First-principles data

| formula | case | method | remark | length of the Mo–H bond [Å] | smallest bonded Mo–Mo distance [Å] | largest bond length d(Mo–Mo) [Å] | Mo–O(ads) bond length [Å] |
|---|---|---|---|---|---|---|---|
| uncovered (110) face of molybdenum | surface Mo atom (bonded to H and 10 Mo, and to O of the adsorbate; 0.1 Å above the adsorbate-free surface's top heavy atom) beside reacted H2O (split into OH (on Mo) and H (on Mo)), areal coverage of 0.89 per square nanometer | r2SCAN+rVV10 | other products may be lower | 1.92 | 2.69 | 3.15 | 2.23 |